K2CoSiO4 (space group I-4, no. 82) / r²SCAN (remark: the magnetic order is undecided) / magnetic moment: 0.0 μB per atom